crystal  symmetry  system  theory  result
Pb₂MgZn₃S₆  Pm  in the Cd₂MgZn₃S₆ lattice  r2SCAN  mean NN distance 2.478 Å; average Pb-site bond length (4 nearest neighbors) 2.894 Å
Pd₃TiTeSe₇  Cm  in the Pt₃TiTeSe₇ lattice  r²SCAN+D3(BJ)  mean NN distance 2.497 Å; average Pd-site bond length (6 nearest neighbors) 2.547 Å
CsHBr2  I4/mcm  +0.75% shear strain between [110] and [001]  HSE06  mean NN distance 2.218 Å; minimum first-shell distance around Cs 3.775 Å; distance from cesium to the furthest atom in its first coordination sphere 3.798 Å
TiPtGe  P4/nmm  +2.25% biaxial strain in the (001) plane, other dimensions held  r2SCAN  mean NN distance 2.644 Å; minimum first-shell distance around Ti 2.590 Å; distance from titanium to the furthest atom in its first coordination sphere 3.185 Å
CsKNa₂Cd₄P₄  I4mm  in the CsKNa₂Mg₄P₄ lattice  r2SCAN  mean NN distance 2.884 Å; average Cd-site bond length (4 nearest neighbors) 2.712 Å
Ca₂HgC₃N₆  C2/m  in the Cd₂HgC₃N₆ lattice  r2SCAN  mean NN distance 1.518 Å; average Ca-site bond length (6 nearest neighbors) 2.393 Å
VSnO₄  I4₁md  AFM ↑↓↑↓  PBEsol  mean NN distance 1.939 Å
Hf₂MnOs₃  R3̄m  in the Hf₂MnFe₃ lattice  r2SCAN  mean NN distance 2.620 Å; average Os-site bond length (6 nearest neighbors) 2.484 Å
CrPt3  P63/mmc  on the lattice of CrCo3  PBEsol  mean NN distance 2.386 Å; average Pt-site bond length (12 nearest neighbors) 2.426 Å
C2H8BrN  C2/m  on the lattice of C2H8IN  HSE06+D3  mean NN distance 1.176 Å; average Br-site bond length (2 nearest neighbors) 2.274 Å
In4GeSb2Se  I-42m  -  r2SCAN  mean NN distance 2.699 Å; a 6.372 Å; lattice parameter c 12.80 Å; average In-site bond length (4 nearest neighbors) 2.765 Å
Ca2OsBiO6  R-3  -3% biaxial strain in the (0001) plane, other dimensions held  HSE06  mean NN distance 2.038 Å; minimum first-shell distance around O 1.948 Å; distance from oxygen to the furthest atom in its first coordination sphere 1.948 Å
CsSbTe₂  R3m  applied [0001]–[112̄0] shear of +2.4%  HSE06  mean NN distance 3.253 Å; minimum first-shell distance around Te 3.081 Å; distance from tellurium to the furthest atom in its first coordination sphere 3.102 Å
Lu₈AsP₃Sb₄  I4/mmm  in the Sc₈AsP₃Sb₄ lattice  r2SCAN  mean NN distance 2.809 Å; average Lu-site bond length (6 nearest neighbors) 2.820 Å
Rb2O  Pnma  on the lattice of K2O  PBEsol  mean NN distance 2.673 Å; average distance from the Rb site to the atoms in its nearest-neighbour shell 2.747 Å
sodium antimony disulfide (NaSbS₂)  C2/m  ε_biax = +3% in the (001) plane, all other strains zero  r2SCAN  mean NN distance 2.573 Å; minimum first-shell distance around Sb 2.403 Å; distance from antimony to the furthest atom in its first coordination sphere 3.049 Å